First-principles data

N on O's site in amorphous Ga-Zn oxide (Ga:Zn = 1:1), at an O site originally bonded to Ga at 1.83 Å, Ga at 1.84 Å, Zn at 1.98 Å by DD-PBE0 (remark: a learned potential made the glass; not checked against measurements, and a related check on crystals missed; a single hole may be bound too weakly; one site in one model) -> transition level below conduction band (+1/0) 3.25 eV, transition level below conduction band (0/-1) 1.89 eV, transition level above valence band (+1/0) 1.10 eV, transition level above valence band (0/-1) 2.46 eV